Calculated properties

Calculations on Ti4CdC2P (P-6m2, #187) with r2SCAN yield a density of 5.398 g/cm3, a mean nearest-neighbour (NN) spacing of 2.295 Å, a length of lattice vector a of 3.139 Å, a c lattice constant of 12.94 Å and a mean distance between the cadmium site and the 12 closest atoms of 3.097 Å.
With Stillinger-Weber (force field), we obtain for Zn2Hg4Se5Te (P3m1, #156) a lowest optical phonon frequency at Γ (imaginary shown as negative) of 21.96 cm-1.
With HSE06, we obtain for AgPbAsO4 (P-1, #2) (remark: doubtful: it includes the strain energy of another functional's geometry) a ΔH_f of -1.08 eV/atom.
With r2SCAN+SOC, we obtain for CuIn4P4Se (R3m, #160) an average DOS within approximately ±0.2 eV of the Fermi level of 0.326 states/eV per atom.
Calculations on PdAl2 (Fm-3m, #225) (+6.75% shear strain between [110] and [001]) with PET-MAD-S 1.6 (machine-learned potential) yield an energy relative to the unstrained structure of 7.500 meV per atom and a shear stress τ of 2.264 GPa.
Calculations on CsCu2RhCl6 (R-3, #148) (at 6 GPa) with PBEsol yield an average volume per atom of 21.8 Å³/atom.
With HSE06, we obtain for Cu2PS4 (I-42m) (remark: doubtful: it relaxed to a cell whose proportions differ from the given one's by over 8%) an average DOS within approximately ±0.2 eV of the Fermi level of 0.583 states/eV per atom, a shear modulus (VRH average) of 16.72 GPa, a Hill-averaged Young's modulus of 44.77 GPa, an elastic constant C11 of 65.77 GPa, an elastic constant C12 of 32.46 GPa and an elastic constant C13 of 39.63 GPa.
Calculations on Rb4Li4TeSe3 (I4mm, #107) with PBEsol yield a ΔH_f of -1.16 eV/atom.